Calculated properties

With PBEsol, we obtain for TiCrCN (space group R3m) (remark: not the ground state) a calculated band gap of 0.0 eV.

With PBEsol, we obtain for In2NbVO6 (space group R-3) a density of electronic states g(E) within roughly 0.4 eV on either side of the Fermi level of 0.459 states/eV per atom, a spin polarization near the Fermi level of 24.46 % and a highest spin magnetic moment among all atomic sites of 1.422 μ_B.

Calculations on a (10-10)-oriented surface of hexagonal ReB2 (10.0 Å film) with PBE yield a work function Φ of 4.6 eV.

With PBEsol, we obtain for Co2Ni2Cu3Pd (space group Pmm2) a magnetic moment of 0.6 μB per atom.

With MACE-MPA-0 (machine-learned potential), we obtain for CaEu (space group P-6m2) (remark: without LO-TO splitting) a highest Γ-point phonon frequency of 118 cm⁻¹.

Calculations on a (11-20) film of TaN (about 7 Å thick, with Nb for the outermost Ta) with PBEsol yield a density of electronic states g(E) within roughly 0.2 eV on either side of the Fermi level of 0.525 states/eV per atom.

With PBEsol0, we obtain for a free-standing 2D crystal of GeSSe (space group P3m1) (1 layer) a calculated band gap of 1.4 eV.

With LDA, we obtain for the (0001) surface of GaP (space group R-3m) (19.3 Å film) a work function Φ of 4.6 eV. Experiment gives GaP (F-43m) a work function of 4.7 eV.